Simulation summary

PBE0-D3(BJ) predicts that gaseous SnMe3 has a central-atom-to-ligand Sn-C distance of 2.164 Å, an intrinsic atomic orbital charge on the central Sn of 0.84 e and an atoms-in-molecules (AIM) charge of the central Sn atom of 1.14 e.